Computed values

Formula  Symmetry  System  Functional  Lattice thermal conductivity along c at 300 K by the Boltzmann equation in HSE06 [W/(m K)]
KTaSe2  P63/mmc  temperature: 300  HSE06  2.72